{"formula": "amorphous Ga-Zn oxide (Ga:Zn = 1:5)", "case": "Ga atom (neighbours O at 1.82, 1.85, 1.90 and 1.92 Å; nearest metal Zn at 2.82 Å; 4.59 Å from the defect) at an O vacancy holding one H (charge 0; as H on metal; the missing O was bonded to 4 Zn; nearest metals Zn at 1.9 Å, Zn at 1.9 Å, Zn at 1.9 Å, Zn at 2.7 Å and Zn at 2.9 Å)", "xc": "r2SCAN", "remark": "a learned potential made the glass; it may ionize in a larger cell; this form is never the stable one in HSE06", "s-channel spin population in the atom's projector augmented-wave sphere [electrons]": 0.003, "p-orbital spin population in the atom's PAW sphere [electrons]": 0.002, "atomic d spin population ρ_d within the PAW radius [electrons]": 0.001}
{"formula": "Al/Ni-terminated NiAl(110) with adsorbed Al(CH2CHCH2)(CH3)2", "xc": "RPBE//rev-vdW-DF2", "remark": "the same calculation in rev-vdW-DF2 missed its lab check", "adsorption energy, with more negative values meaning stronger binding [eV]": 0.03, "energy of formation from Al(s), CH4(g) and H2(g) [eV]": 5.06}
{"formula": "gaseous V(SH)", "case": "name: (sulfanyl)vanadium", "xc": "ωB97X-D3(BJ)", "Hirshfeld charge of the vanadium atom [e]": 0.25, "Hirshfeld charge on the SH ligand [e]": -0.25, "unpaired spin population on vanadium from Hirshfeld analysis": 3.96, "Hirshfeld spin population on the sulfanyl ligand": 0.04}
{"formula": "Pd2Ta", "sg": "Immm, No. 71", "xc": "RPBE", "remark": "not checked against measurements", "(ρ₀λ)_a, constant mean free path [×10⁻¹⁶ Ω m²]": 7.44, "ρλ along the b axis at constant λ [×10⁻¹⁶ Ω m²]": 8.44, "ρ₀λ product along c (constant mean free path approximation) [×10⁻¹⁶ Ω m²]": 19.6, "direction-averaged ρ₀λ product (constant mean free path approximation) [×10⁻¹⁶ Ω m²]": 9.87}